Relaxed structures from a DFT study of S on N's site next to a vacancy of N in GaN (P63mc)

They can include metastable forms and reference structures, such as a clean host or a free molecule. Learned potentials proposed many of the starting structures, and made any amorphous part.

A periodic cell (Ga78N76S), relaxed in HSE06:
155
Lattice="11.1438 -2.7574 5.1846 -1.592 -8.2721 10.3692 6.3679 -5.5148 -10.3692" pbc="T T T"
N 7.956 -6.411 -8.436
Ga 6.38 -7.327 -7.766
N 6.416 -7.312 -5.808
N 9.503 -7.319 -5.806
N 12.698 -7.34 -5.801
N 4.764 -4.6 -5.849
Ga 6.389 -9.16 -5.178
Ga 9.535 -9.168 -5.169
Ga 4.825 -6.428 -5.151
Ga 7.96 -6.254 -5.191
Ga 11.089 -6.427 -5.147
N 6.335 -3.63 -3.327
N 6.363 -9.259 -3.239
N 9.564 -9.262 -3.231
N 12.736 -9.191 -3.222
N 15.919 -9.192 -3.235
N 4.925 -6.47 -3.192
N 10.994 -6.47 -3.189
Ga 7.961 -4.721 -3.233
N 3.201 -3.698 -3.235
Ga 4.773 -10.125 -2.603
Ga 7.962 -10.148 -2.602
Ga 11.156 -10.127 -2.591
Ga 14.333 -10.098 -2.577
Ga 12.653 -7.352 -2.586
Ga 15.882 -7.355 -2.613
Ga 4.819 -4.613 -2.614
Ga 6.623 -7.444 -2.521
Ga 9.299 -7.447 -2.517
S 7.96 -4.667 -0.835
N 4.752 -10.132 -0.652
N 6.357 -12.867 -0.648
N 7.966 -10.118 -0.641
N 11.182 -10.138 -0.634
N 14.362 -10.099 -0.62
N 3.188 -7.351 -0.637
N 6.325 -7.423 -0.556
N 9.598 -7.428 -0.553
N 12.733 -7.357 -0.633
N 4.728 -4.597 -0.643
N 11.192 -4.603 -0.646
N 3.178 -1.838 -0.647
Ga 4.744 -11.959 -0.027
Ga 7.964 -11.951 -0.028
Ga 11.164 -11.966 -0.003
Ga 14.341 -11.94 0.002
Ga 6.341 -9.258 0.011
Ga 9.593 -9.261 0.022
Ga 12.76 -9.195 0.009
Ga 4.77 -6.441 0.017
Ga 11.152 -6.447 0.017
Ga 14.328 -6.441 -0.007
Ga 3.143 -3.673 0.003
Ga 1.586 -0.916 -0.012
Ga 7.962 -6.721 0.122
Ga 6.174 -3.572 0.062
N 9.539 -14.707 1.947
N 11.155 -11.955 1.949
N 4.726 -11.932 1.912
N 7.983 -11.931 1.912
N 3.165 -9.183 1.943
N 14.335 -11.95 1.955
N 6.365 -9.202 1.959
N 9.582 -9.204 1.971
N 12.785 -9.202 1.964
N 7.962 -6.464 2.018
N 1.584 -6.429 1.953
N 4.767 -6.424 1.973
N 11.157 -6.439 1.972
N 3.175 -3.662 1.959
N 6.349 -3.666 1.973
N 9.56 -3.682 1.965
Ga 6.356 -12.817 2.493
Ga 9.556 -12.867 2.574
Ga 12.743 -12.865 2.592
Ga 4.758 -10.101 2.57
Ga 7.971 -10.102 2.578
Ga 11.18 -10.121 2.6
Ga 14.41 -10.11 2.595
Ga 6.342 -7.367 2.62
Ga 9.581 -7.37 2.623
Ga 12.755 -7.363 2.595
Ga 3.17 -7.349 2.594
Ga 1.585 -4.59 2.598
Ga 4.751 -4.593 2.619
Ga 7.953 -4.602 2.584
Ga 11.16 -4.609 2.607
Ga 3.161 -1.818 2.604
Ga 6.349 -1.818 2.62
N 6.366 -12.708 4.389
N 14.294 -15.634 4.543
N 9.559 -12.871 4.523
N 12.731 -12.869 4.543
N 1.612 -10.114 4.54
N 4.766 -10.052 4.512
N 7.977 -10.049 4.52
N 3.178 -7.336 4.546
N 1.593 -4.588 4.545
N 7.947 -4.587 4.536
N 11.138 -4.59 4.549
N 11.15 -10.112 4.551
N 12.717 -7.355 4.55
N 6.359 -7.337 4.561
N 9.557 -7.337 4.566
N 4.763 -4.578 4.559
Ga 4.736 -11.889 5.084
Ga 7.994 -11.887 5.088
Ga 12.707 -14.703 5.191
Ga 11.14 -11.952 5.184
Ga 14.319 -11.948 5.177
Ga 3.183 -9.171 5.18
Ga 6.369 -9.178 5.176
Ga 9.567 -9.174 5.19
Ga 12.739 -9.194 5.184
Ga 1.591 -6.422 5.183
Ga 4.766 -6.42 5.193
Ga 7.955 -6.424 5.188
Ga 11.142 -6.422 5.199
Ga 6.358 -3.668 5.195
Ga 9.54 -3.681 5.184
N 7.994 -11.899 7.045
N 12.678 -14.711 7.14
N 11.124 -11.962 7.138
N 3.185 -9.193 7.132
N 6.373 -9.188 7.132
N 9.558 -9.173 7.142
N 1.589 -6.466 7.134
N 4.785 -6.449 7.141
N 7.962 -6.421 7.142
N 11.149 -6.41 7.148
Ga 9.509 -12.884 7.755
Ga 12.721 -12.871 7.77
Ga 1.605 -10.126 7.766
Ga 4.783 -10.113 7.753
Ga 7.962 -10.108 7.754
Ga 11.136 -10.116 7.771
Ga -0.004 -7.367 7.766
Ga 3.19 -7.361 7.766
Ga 6.378 -7.355 7.774
Ga 9.558 -7.335 7.777
N 4.757 -10.078 9.721
N 7.986 -10.076 9.722
N 11.148 -10.109 9.728
N 6.388 -7.362 9.73
N 3.191 -7.346 9.718
N 9.572 -7.322 9.728
Ga 11.185 -11.95 10.362
Ga 8.156 -11.846 10.425
Ga 3.159 -9.165 10.363
Ga 6.371 -9.192 10.371
Ga 9.578 -9.15 10.363
N 11.149 -11.965 12.317
N 6.357 -9.197 12.325
N 9.54 -9.213 12.316
Ga 7.946 -10.107 12.97

A periodic cell (Ga78N76S, charge +1, net moment 1 μB), relaxed in HSE06:
155
Lattice="11.1438 -2.7574 5.1846 -1.592 -8.2721 10.3692 6.3679 -5.5148 -10.3692" pbc="T T T"
N 7.92 -6.429 -8.427
Ga 6.336 -7.358 -7.776
N 9.551 -7.313 -5.878
N 12.728 -7.295 -5.865
N 6.375 -7.358 -5.819
N 4.776 -4.603 -5.822
Ga 6.368 -9.195 -5.189
Ga 4.794 -6.433 -5.167
Ga 7.957 -6.424 -5.196
Ga 11.135 -6.402 -5.209
N 6.346 -9.197 -3.227
S 9.707 -9.239 -3.217
N 15.84 -9.216 -3.208
N 4.786 -6.437 -3.216
N 7.941 -6.4 -3.235
N 11.151 -6.363 -3.25
N 3.178 -3.682 -3.244
N 6.35 -3.669 -3.235
Ga 12.727 -7.338 -2.668
Ga 4.743 -10.12 -2.584
Ga 6.372 -7.353 -2.577
Ga 15.902 -7.367 -2.588
Ga 4.769 -4.596 -2.593
Ga 7.94 -4.555 -2.596
Ga 11.658 -10.286 -2.468
Ga 7.778 -10.235 -2.503
Ga 14.277 -10.196 -2.534
Ga 9.556 -7.1 -2.503
N 12.737 -7.38 -0.692
N 6.362 -12.87 -0.639
N 4.774 -10.113 -0.632
N 7.942 -10.123 -0.6
N 11.186 -10.126 -0.58
N 14.356 -10.122 -0.584
N 3.189 -7.353 -0.636
N 6.376 -7.356 -0.629
N 9.552 -7.324 -0.6
N 4.775 -4.592 -0.637
N 7.96 -4.593 -0.643
N 11.149 -4.595 -0.639
N 3.174 -1.836 -0.642
Ga 4.769 -11.953 0.004
Ga 7.955 -11.971 0.023
Ga 11.153 -11.973 0.024
Ga 14.335 -11.969 0.016
Ga 3.184 -9.186 0.005
Ga 6.352 -9.187 0.028
Ga 9.565 -9.197 -0.021
Ga 12.767 -9.19 0.046
Ga 4.777 -6.434 -0.008
Ga 7.945 -6.418 0.031
Ga 11.169 -6.431 0.009
Ga 14.328 -6.441 -0.017
Ga 3.185 -3.672 -0.002
Ga 6.37 -3.668 -0.016
Ga 9.553 -3.681 0.005
Ga 1.572 -0.922 -0.01
N 9.544 -14.689 1.926
N 9.55 -9.192 1.936
N 1.6 -6.437 1.941
N 4.783 -6.438 1.945
N 6.379 -3.661 1.936
N 4.758 -11.958 1.957
N 7.949 -11.954 1.964
N 11.142 -11.952 1.966
N 14.318 -11.951 1.963
N 3.187 -9.187 1.958
N 6.361 -9.195 1.968
N 12.746 -9.183 1.982
N 7.954 -6.425 1.975
N 11.15 -6.441 1.955
N 3.19 -3.67 1.965
N 9.544 -3.683 1.96
Ga 1.575 -4.604 2.543
Ga 4.809 -4.602 2.541
Ga 3.17 -1.802 2.535
Ga 6.352 -12.865 2.595
Ga 9.547 -12.86 2.592
Ga 12.731 -12.869 2.599
Ga 4.768 -10.117 2.597
Ga 7.961 -10.11 2.588
Ga 11.143 -10.107 2.587
Ga 14.335 -10.113 2.599
Ga 6.367 -7.358 2.601
Ga 9.552 -7.358 2.585
Ga 3.19 -7.348 2.59
Ga 12.74 -7.347 2.608
Ga 7.951 -4.586 2.606
Ga 11.131 -4.605 2.596
Ga 6.361 -1.818 2.553
N 14.321 -15.629 4.55
N 6.363 -12.861 4.547
N 12.739 -12.856 4.548
N 9.549 -12.846 4.541
N 1.594 -10.112 4.545
N 4.772 -10.109 4.547
N 7.963 -10.106 4.539
N 11.144 -10.102 4.538
N 6.371 -7.358 4.547
N 9.549 -7.35 4.536
N 3.192 -7.341 4.548
N 1.576 -4.606 4.503
N 4.823 -4.595 4.506
N 12.735 -7.345 4.558
N 7.926 -4.579 4.58
N 11.119 -4.593 4.55
Ga 3.192 -3.667 4.884
Ga 12.742 -14.688 5.172
Ga 4.769 -11.944 5.181
Ga 7.956 -11.938 5.179
Ga 11.146 -11.936 5.177
Ga 3.185 -9.187 5.186
Ga 6.37 -9.199 5.177
Ga 9.553 -9.189 5.18
Ga 12.738 -9.193 5.173
Ga 1.594 -6.438 5.176
Ga 4.792 -6.435 5.184
Ga 7.958 -6.44 5.184
Ga 11.133 -6.432 5.177
Ga 9.529 -3.676 5.202
Ga 6.358 -3.591 5.171
N 12.74 -14.698 7.126
N 7.959 -11.949 7.135
N 11.163 -11.932 7.131
N 3.177 -9.185 7.139
N 6.377 -9.237 7.129
N 9.564 -9.207 7.135
N 1.569 -6.475 7.135
N 4.82 -6.498 7.132
N 7.985 -6.495 7.133
N 11.136 -6.431 7.129
Ga 12.742 -12.858 7.778
Ga 9.575 -12.809 7.779
Ga 1.589 -10.116 7.77
Ga 4.767 -10.109 7.769
Ga 7.972 -10.121 7.777
Ga 11.158 -10.106 7.775
Ga -0.025 -7.393 7.779
Ga 6.403 -7.428 7.772
Ga 9.572 -7.38 7.78
Ga 3.194 -7.346 7.78
N 4.776 -10.104 9.722
N 7.967 -10.119 9.731
N 11.15 -10.113 9.73
N 6.378 -7.364 9.729
N 9.56 -7.363 9.736
N 3.186 -7.342 9.729
Ga 3.181 -9.186 10.346
Ga 11.148 -11.951 10.37
Ga 6.376 -9.2 10.366
Ga 9.556 -9.201 10.372
N 11.132 -11.971 12.322
N 6.372 -9.188 12.316
N 9.547 -9.199 12.328
Ga 7.953 -10.117 12.964

A periodic cell (Ga78N76S, charge +2), relaxed in HSE06:
155
Lattice="11.1438 -2.7574 5.1846 -1.592 -8.2721 10.3692 6.3679 -5.5148 -10.3692" pbc="T T T"
N 7.957 -6.437 -8.413
Ga 6.363 -7.353 -7.783
N 9.556 -7.354 -5.823
N 12.735 -7.359 -5.805
N 6.37 -7.342 -5.826
N 4.776 -4.596 -5.821
Ga 6.392 -9.161 -5.182
Ga 4.774 -6.433 -5.188
Ga 7.964 -6.444 -5.217
Ga 11.146 -6.438 -5.182
N 6.37 -9.185 -3.226
N 9.549 -9.192 -3.23
N 12.736 -9.199 -3.222
N 15.916 -9.192 -3.23
N 4.781 -6.431 -3.23
N 7.966 -6.442 -3.228
N 11.147 -6.442 -3.232
N 3.189 -3.678 -3.23
N 6.374 -3.672 -3.219
Ga 7.972 -4.6 -2.802
Ga 4.777 -10.091 -2.564
Ga 7.96 -10.11 -2.59
Ga 11.142 -10.108 -2.593
Ga 14.33 -10.115 -2.591
Ga 6.362 -7.351 -2.593
Ga 9.568 -7.365 -2.595
Ga 12.746 -7.361 -2.598
Ga 15.916 -7.355 -2.596
Ga 4.77 -4.601 -2.601
N 6.368 -12.869 -0.624
N 4.78 -10.095 -0.623
N 7.955 -10.104 -0.635
N 11.138 -10.09 -0.641
N 14.336 -10.122 -0.637
N 9.558 -7.354 -0.641
N 12.76 -7.375 -0.646
N 3.196 -7.347 -0.64
N 6.387 -7.319 -0.638
N 11.128 -4.655 -0.641
N 4.794 -4.594 -0.642
N 3.157 -1.844 -0.645
Ga 4.769 -11.947 -0.008
Ga 7.95 -11.939 0.006
Ga 11.117 -11.906 -0.002
Ga 14.33 -11.949 0.01
Ga 3.183 -9.183 0.01
Ga 6.373 -9.185 0.007
Ga 9.546 -9.197 0.004
Ga 12.749 -9.204 -0.003
Ga 7.979 -6.463 0.02
Ga 11.184 -6.489 -0.001
Ga 4.776 -6.435 0.007
Ga 14.33 -6.434 -0.002
Ga 3.164 -3.674 0.003
Ga 1.574 -0.92 0.006
Ga 9.42 -4.084 0.067
Ga 6.258 -3.608 0.066
N 9.546 -14.712 1.949
N 4.769 -11.951 1.946
N 11.145 -11.947 1.947
N 12.743 -9.195 1.949
N 11.153 -6.443 1.948
N 14.329 -11.952 1.96
N 7.959 -11.947 1.962
N 3.175 -9.188 1.957
N 6.365 -9.187 1.957
N 9.552 -9.189 1.956
N 1.595 -6.433 1.952
N 4.774 -6.43 1.951
N 7.958 -6.43 1.955
N 3.186 -3.677 1.951
N 6.369 -3.677 1.969
N 9.527 -3.725 1.971
Ga 6.358 -12.87 2.572
Ga 9.558 -12.869 2.577
Ga 12.735 -12.842 2.623
Ga 4.764 -10.113 2.573
Ga 7.959 -10.105 2.584
Ga 11.152 -10.109 2.583
Ga 14.33 -10.109 2.591
Ga 3.183 -7.354 2.591
Ga 6.359 -7.35 2.587
Ga 9.563 -7.351 2.588
Ga 12.743 -7.362 2.591
Ga 1.591 -4.597 2.592
Ga 4.757 -4.606 2.607
Ga 7.942 -4.612 2.646
Ga 11.15 -4.613 2.607
Ga 3.177 -1.841 2.593
Ga 6.347 -1.832 2.634
N 14.326 -15.629 4.524
N 6.36 -12.871 4.539
N 9.571 -12.88 4.528
N 1.57 -10.11 4.549
N 4.756 -10.113 4.53
N 11.16 -10.116 4.532
N 3.205 -7.356 4.543
N 12.739 -7.357 4.544
N 6.372 -7.338 4.532
N 9.557 -7.338 4.532
N 1.596 -4.595 4.548
N 4.776 -4.593 4.55
N 12.739 -12.862 4.562
N 7.961 -10.103 4.552
N 7.951 -4.599 4.573
N 11.136 -4.597 4.551
Ga 7.977 -11.97 5.093
Ga 4.765 -11.942 5.15
Ga 6.336 -9.173 5.123
Ga 9.586 -9.173 5.129
Ga 12.741 -14.706 5.184
Ga 11.146 -11.947 5.187
Ga 3.166 -9.191 5.177
Ga 12.744 -9.193 5.184
Ga 1.639 -6.433 5.186
Ga 4.783 -6.431 5.186
Ga 7.964 -6.44 5.193
Ga 11.148 -6.432 5.186
Ga 3.187 -3.677 5.187
Ga 6.363 -3.681 5.204
Ga 9.548 -3.674 5.188
N 12.737 -14.706 7.136
N 7.975 -11.978 7.071
N 11.133 -11.948 7.145
N 3.174 -9.192 7.136
N 6.333 -9.174 7.081
N 9.582 -9.176 7.086
N 1.591 -6.433 7.14
N 4.772 -6.432 7.139
N 7.962 -6.444 7.146
N 11.146 -6.434 7.139
Ga 7.959 -10.097 7.444
Ga 9.563 -12.887 7.773
Ga 12.731 -12.87 7.778
Ga 1.581 -10.113 7.769
Ga 4.764 -10.094 7.757
Ga 11.153 -10.11 7.768
Ga 0.017 -7.364 7.805
Ga 3.182 -7.35 7.775
Ga 6.363 -7.344 7.766
Ga 9.559 -7.35 7.77
S 7.931 -10.199 9.714
N 4.723 -10.106 9.724
N 11.19 -10.115 9.728
N 3.175 -7.346 9.732
N 6.342 -7.315 9.726
N 9.572 -7.331 9.732
Ga 11.119 -11.954 10.377
Ga 3.112 -9.172 10.371
Ga 6.141 -9.052 10.47
Ga 9.772 -9.08 10.465
N 11.129 -11.949 12.325
N 6.339 -9.177 12.364
N 9.569 -9.182 12.364
Ga 7.954 -10.124 12.937

A periodic cell (Ga78N76S, charge +2), relaxed in HSE06:
155
Lattice="11.1438 -2.7574 5.1846 -1.592 -8.2721 10.3692 6.3679 -5.5148 -10.3692" pbc="T T T"
N 7.933 -6.425 -8.428
Ga 6.361 -7.359 -7.778
N 9.551 -7.315 -5.88
N 6.371 -7.356 -5.822
N 12.728 -7.359 -5.808
N 4.777 -4.599 -5.817
Ga 6.361 -9.195 -5.194
Ga 4.789 -6.431 -5.173
Ga 7.954 -6.423 -5.197
Ga 11.134 -6.421 -5.199
N 6.335 -9.196 -3.234
S 9.644 -9.211 -3.248
N 15.882 -9.194 -3.227
N 4.779 -6.437 -3.224
N 7.939 -6.392 -3.235
N 11.167 -6.394 -3.234
N 3.187 -3.673 -3.22
N 6.35 -3.663 -3.231
Ga 14.352 -10.151 -2.563
Ga 4.734 -10.118 -2.589
Ga 6.366 -7.354 -2.584
Ga 15.923 -7.357 -2.578
Ga 4.774 -4.597 -2.585
Ga 7.936 -4.55 -2.591
Ga 7.75 -10.244 -2.499
Ga 11.566 -10.201 -2.525
Ga 12.734 -7.226 -2.521
Ga 9.543 -7.089 -2.492
N 6.365 -12.868 -0.64
N 4.773 -10.114 -0.637
N 7.945 -10.124 -0.602
N 11.202 -10.115 -0.621
N 14.334 -10.111 -0.626
N 3.185 -7.363 -0.639
N 6.375 -7.36 -0.637
N 12.739 -7.355 -0.619
N 9.555 -7.324 -0.597
N 4.778 -4.598 -0.629
N 7.962 -4.595 -0.637
N 11.15 -4.596 -0.637
N 3.184 -1.832 -0.634
Ga 4.775 -11.951 0.002
Ga 7.958 -11.971 0.025
Ga 11.156 -11.964 0.015
Ga 14.327 -11.964 0.006
Ga 6.351 -9.189 0.026
Ga 9.567 -9.198 -0.026
Ga 4.774 -6.447 -0.015
Ga 7.94 -6.424 0.026
Ga 11.149 -6.415 0.044
Ga 14.35 -6.424 0.021
Ga 3.183 -3.672 -0.008
Ga 6.371 -3.67 -0.013
Ga 1.582 -0.919 -0.01
Ga 12.763 -9.187 0.055
N 9.558 -14.694 1.939
N 9.557 -9.199 1.928
N 4.778 -6.457 1.936
N 1.596 -6.445 1.939
N 4.764 -11.954 1.955
N 7.955 -11.958 1.965
N 11.143 -11.949 1.959
N 14.311 -11.948 1.953
N 3.185 -9.199 1.956
N 6.365 -9.199 1.966
N 12.745 -9.184 1.981
N 7.956 -6.44 1.967
N 11.147 -6.44 1.975
N 3.181 -3.672 1.961
N 6.38 -3.674 1.953
N 9.555 -3.681 1.955
Ga 1.563 -4.611 2.532
Ga 4.788 -4.623 2.504
Ga 3.176 -1.8 2.531
Ga 6.358 -12.863 2.595
Ga 9.552 -12.86 2.595
Ga 12.728 -12.869 2.598
Ga 4.774 -10.116 2.599
Ga 7.965 -10.114 2.586
Ga 11.144 -10.11 2.592
Ga 14.332 -10.115 2.601
Ga 3.184 -7.358 2.588
Ga 6.367 -7.365 2.597
Ga 9.552 -7.369 2.589
Ga 12.743 -7.347 2.613
Ga 7.976 -4.605 2.569
Ga 11.141 -4.602 2.599
Ga 6.364 -1.827 2.561
N 14.323 -15.63 4.55
N 6.365 -12.863 4.547
N 9.556 -12.868 4.549
N 1.596 -10.112 4.549
N 4.773 -10.11 4.549
N 7.967 -10.113 4.539
N 11.144 -10.113 4.541
N 6.371 -7.361 4.547
N 9.55 -7.361 4.54
N 3.187 -7.347 4.548
N 1.562 -4.612 4.491
N 4.792 -4.625 4.481
N 11.133 -4.595 4.549
N 12.733 -12.877 4.552
N 12.736 -7.351 4.56
N 7.965 -4.607 4.555
Ga 3.172 -3.67 4.852
Ga 6.366 -3.693 4.978
Ga 12.744 -14.707 5.181
Ga 14.325 -11.954 5.188
Ga 4.775 -11.943 5.187
Ga 7.96 -11.946 5.178
Ga 11.148 -11.945 5.181
Ga 3.188 -9.187 5.189
Ga 6.373 -9.206 5.176
Ga 9.555 -9.198 5.182
Ga 12.737 -9.2 5.172
Ga 4.786 -6.455 5.181
Ga 7.962 -6.459 5.182
Ga 1.589 -6.44 5.174
Ga 11.135 -6.435 5.173
Ga 9.556 -3.672 5.187
N 12.729 -14.726 7.14
N 7.961 -11.952 7.136
N 11.162 -11.939 7.136
N 3.187 -9.17 7.143
N 6.378 -9.221 7.13
N 9.556 -9.196 7.137
N 1.57 -6.474 7.133
N 4.833 -6.45 7.137
N 7.962 -6.446 7.138
N 11.127 -6.429 7.124
Ga 12.745 -12.854 7.784
Ga 9.571 -12.805 7.783
Ga 1.599 -10.103 7.78
Ga 4.77 -10.102 7.774
Ga 7.969 -10.116 7.778
Ga 11.151 -10.104 7.775
Ga -0.024 -7.393 7.777
Ga 6.396 -7.414 7.778
Ga 9.561 -7.367 7.779
Ga 3.198 -7.331 7.784
N 4.779 -10.106 9.728
N 7.964 -10.115 9.731
N 11.145 -10.113 9.729
N 6.375 -7.363 9.729
N 9.55 -7.357 9.73
N 3.191 -7.338 9.731
Ga 7.963 -11.947 10.37
Ga 11.149 -11.948 10.373
Ga 3.19 -9.183 10.352
Ga 6.374 -9.199 10.371
Ga 9.553 -9.197 10.37
N 11.139 -11.97 12.323
N 6.367 -9.193 12.328
N 9.547 -9.197 12.325
Ga 7.957 -10.115 12.962

A periodic cell (Ga78N76S, charge +1, net moment 1 μB), relaxed in HSE06:
155
Lattice="11.1438 -2.7574 5.1846 -1.592 -8.2721 10.3692 6.3679 -5.5148 -10.3692" pbc="T T T"
N 7.957 -6.42 -8.423
Ga 6.371 -7.338 -7.778
N 6.397 -7.323 -5.807
N 9.522 -7.329 -5.805
N 12.713 -7.344 -5.807
N 4.76 -4.601 -5.848
Ga 6.383 -9.172 -5.189
Ga 9.54 -9.18 -5.181
Ga 4.797 -6.427 -5.174
Ga 11.118 -6.425 -5.17
Ga 7.96 -6.331 -5.227
N 6.342 -3.662 -3.317
N 6.373 -9.22 -3.239
N 9.553 -9.224 -3.233
N 12.734 -9.19 -3.228
N 15.917 -9.194 -3.235
N 4.863 -6.451 -3.211
N 11.054 -6.452 -3.208
N 3.191 -3.688 -3.237
Ga 7.96 -4.726 -3.142
Ga 4.771 -10.119 -2.6
Ga 7.962 -10.135 -2.595
Ga 11.156 -10.125 -2.594
Ga 14.329 -10.107 -2.586
Ga 12.697 -7.355 -2.589
Ga 15.893 -7.356 -2.614
Ga 4.793 -4.6 -2.609
Ga 6.458 -7.412 -2.549
Ga 9.463 -7.416 -2.546
S 7.961 -4.647 -0.794
N 4.757 -10.128 -0.651
N 6.36 -12.867 -0.643
N 7.963 -10.115 -0.64
N 11.173 -10.132 -0.642
N 14.348 -10.103 -0.63
N 3.187 -7.35 -0.64
N 6.335 -7.41 -0.6
N 9.585 -7.414 -0.596
N 12.731 -7.355 -0.638
N 4.723 -4.595 -0.644
N 11.197 -4.599 -0.646
N 3.177 -1.837 -0.642
Ga 4.755 -11.959 -0.015
Ga 7.96 -11.951 -0.017
Ga 11.16 -11.964 -0.006
Ga 14.334 -11.943 -0.002
Ga 6.343 -9.253 0.006
Ga 9.586 -9.257 0.013
Ga 12.751 -9.193 0.003
Ga 4.764 -6.435 0.015
Ga 11.155 -6.437 0.015
Ga 14.325 -6.436 -0.008
Ga 3.135 -3.671 0.003
Ga 1.586 -0.915 -0.006
Ga 7.961 -6.711 0.116
Ga 6.158 -3.562 0.072
N 9.544 -14.707 1.949
N 11.153 -11.952 1.945
N 4.746 -11.939 1.932
N 7.972 -11.937 1.931
N 3.173 -9.184 1.942
N 14.334 -11.948 1.951
N 6.366 -9.195 1.951
N 9.573 -9.198 1.959
N 12.765 -9.196 1.957
N 7.961 -6.465 2.007
N 1.587 -6.43 1.952
N 4.772 -6.428 1.964
N 11.148 -6.435 1.963
N 3.175 -3.667 1.959
N 6.348 -3.666 1.977
N 9.567 -3.674 1.972
Ga 6.361 -12.836 2.527
Ga 9.559 -12.865 2.573
Ga 12.741 -12.865 2.588
Ga 4.763 -10.101 2.572
Ga 7.967 -10.1 2.577
Ga 11.167 -10.119 2.595
Ga 14.365 -10.113 2.593
Ga 3.173 -7.351 2.592
Ga 6.344 -7.366 2.622
Ga 9.577 -7.368 2.624
Ga 12.745 -7.359 2.593
Ga 1.585 -4.594 2.595
Ga 4.753 -4.597 2.617
Ga 7.957 -4.599 2.582
Ga 11.163 -4.606 2.612
Ga 3.171 -1.826 2.593
Ga 6.358 -1.818 2.616
N 14.307 -15.63 4.548
N 9.565 -12.871 4.523
N 12.734 -12.868 4.54
N 6.367 -12.77 4.462
N 1.615 -10.113 4.538
N 4.773 -10.07 4.517
N 7.972 -10.067 4.522
N 11.147 -10.111 4.546
N 12.714 -7.355 4.546
N 3.181 -7.341 4.544
N 1.593 -4.589 4.545
N 7.951 -4.592 4.533
N 6.36 -7.345 4.561
N 9.554 -7.344 4.564
N 4.766 -4.584 4.559
N 11.14 -4.593 4.554
Ga 4.732 -11.902 5.098
Ga 8.001 -11.9 5.101
Ga 12.719 -14.701 5.187
Ga 11.147 -11.949 5.179
Ga 14.321 -11.948 5.177
Ga 3.188 -9.176 5.18
Ga 6.37 -9.185 5.179
Ga 9.564 -9.181 5.188
Ga 12.735 -9.193 5.183
Ga 1.595 -6.426 5.182
Ga 4.768 -6.427 5.192
Ga 7.955 -6.428 5.186
Ga 11.138 -6.427 5.198
Ga 6.363 -3.672 5.188
Ga 9.542 -3.681 5.182
N 12.699 -14.706 7.136
N 11.135 -11.956 7.134
N 7.986 -11.933 7.054
N 3.188 -9.197 7.133
N 6.371 -9.197 7.134
N 9.552 -9.188 7.14
N 1.591 -6.449 7.135
N 4.779 -6.444 7.14
N 7.958 -6.428 7.14
N 11.144 -6.421 7.149
Ga 9.535 -12.871 7.76
Ga 12.73 -12.868 7.769
Ga 1.601 -10.119 7.77
Ga 4.783 -10.12 7.757
Ga 7.958 -10.118 7.758
Ga 11.141 -10.113 7.771
Ga 0 -7.36 7.771
Ga 3.187 -7.36 7.769
Ga 6.373 -7.359 7.773
Ga 9.552 -7.345 7.773
N 4.754 -10.077 9.721
N 7.988 -10.075 9.721
N 11.15 -10.107 9.728
N 6.382 -7.362 9.728
N 3.185 -7.342 9.722
N 9.568 -7.325 9.727
Ga 11.193 -11.945 10.365
Ga 8.173 -11.834 10.438
Ga 3.159 -9.16 10.363
Ga 6.371 -9.192 10.371
Ga 9.58 -9.15 10.362
N 11.149 -11.957 12.319
N 6.363 -9.196 12.324
N 9.549 -9.199 12.316
Ga 7.954 -10.099 12.975
